Computed values

We ran rev-vdW-DF2 on VPtS2Se2 in P-3m1 and found that its volume is 19 Å³/atom.
When monoclinic Sn2GeSiO8 in Pm (under biaxial strain of +3% in the (001) plane, other dimensions fixed) is calculated with PBEsol, the electron effective mass is 0.19 m_e.
We ran r2SCAN on barium monoferrite (BaFe2S4) in I4/m (under biaxial strain of +2.4% in the (001) plane, other dimensions fixed) (remark: doubtful) and found that its electron effective mass is 2.85 m_e.
We ran PBE on rhombohedral K2ClBr in R-3m ((0001) in-plane biaxial strain of +1.6%) and found that its volume is 35 Å³/atom.
We ran PET-MAD-S 1.6 (machine-learned potential) on AuInTe2 in I4/mcm (remark: doubtful: it relaxed to a cell whose proportions differ from the given one's by over 8%) and found that its highest zone-centre vibration of the computed cell is 192.1 cm⁻¹.
We ran PBE on cubic ZrIr4Ga in F-43m (remark: doubtful: it includes the strain energy of another functional's geometry) and found that its formation energy is -0.2 eV/atom.
We ran optB88-vdW on orthorhombic TiSiO4 in C222_1 (at the lattice parameters of GeSiO4) (remark: doubtful) and found that its hole mass (harmonic mean over directions) is 2.886 m_e.
When a nanosheet of GeSb2Se2Te2 (+3.6% equibiaxial in-plane strain) is calculated with PBEsol (remark: doubtful: the gap is so narrow that the bands may be crossed or inverted), the calculated smallest direct gap is 0.356 eV.
We ran WC on orthorhombic CdSnHg2Se4 in Pmmm (remark: doubtful: it includes the strain energy of another functional's geometry) and found that its formation energy is -0.4 eV/atom.
When orthorhombic Sb2SSeI2 in Pmn2_1 ([100]–[001] shear strain: +3.6%) is calculated with PBEsol+D3, the electron effective mass is 0.31 m_e.
We ran PBE on CdZn2Te3 in C2221 (+2.25% biaxial strain in the (100) plane, other dimensions held) and found that its electron effective mass is 0.06 m_e.
We ran r2SCAN on Ga2NP in P-6m2 and found that its density of states within about 0.2 eV of the Fermi level is 0.039 states/eV per atom.